First-principles data

Al4BP4Sb (R3m) (at 3 GPa) was studied in optPBE-vdW, where its DOS within ~0.2 eV of EF equals 0.125 states/eV per atom.